Simulation summary

At the r²SCAN level, the Mo₆ScNa₉O₂₄ (011̄2) surface (R3̄, No. 148) shows a surface energy of 0.43 J/m2.

According to r²SCAN, the SnMg₈ (110) surface (Cmcm, No. 63) has a surface energy of 0.55 J/m2.

According to r²SCAN, a (100)-oriented surface of KB₆ (potassium hexaboride) (Pm3̄m, No. 221) has a surface energy of 1.34 J/m2.

According to r²SCAN, the Ga₂Co₅Mn (112) surface (P4/mmm, No. 123) has a surface energy of 2.08 J/m2.

According to r²SCAN, the (01-1) surface of Ag6Mo10O33 (P-1) has a surface energy of 0.33 J/m2.

According to r²SCAN+rVV10, the Bi₅InCd₂ (110) surface (C2/m, No. 12) has a surface energy of 0.32 J/m2.

According to r²SCAN+rVV10, the Sc₁₀Ge₃Sb₃ (112̄2) surface (P6̄2m, No. 189) has a surface energy of 1.38 J/m2.

According to r²SCAN+rVV10, the antifluorite dilithium selenide (111) surface has a surface energy of 0.42 J/m2.

At the r²SCAN level, the (010) surface of ZrCoNi (Imma) shows a surface energy of 2.28 J/m2.

According to r²SCAN+rVV10, the ZrSc₄O (331) surface (C2/c, No. 15) has a surface energy of 1.59 J/m2.

At the r²SCAN level, the (311) surface of HfRuBi (F-43m) shows a surface energy of 1.14 J/m2.

According to r²SCAN, the Ag₂P₃ (010) surface (C2/m, No. 12) has a surface energy of 0.66 J/m2.

At the r²SCAN level, the HfHgLi₂F₈ (100) surface (I4̄, No. 82) shows a surface energy of 0.47 J/m2.

When the (10-14) surface of CaCO3 (R-3c) is measured, the surface energy is 0.23 J/m² (calcite, single crystal, (10-14) face, cleavage). At the r²SCAN+rVV10 level, the calcite calcium carbonate (101̄4) surface shows a surface energy of 0.64 J/m2.

At the r²SCAN level, the V₃Ti₃C (111) surface (Fd3̄m, No. 227) shows a surface energy of 1.93 J/m2.

According to r²SCAN+rVV10, the Ga₂Ag₂Te₃S (111̄) surface (C2, No. 5) has a surface energy of 0.43 J/m2.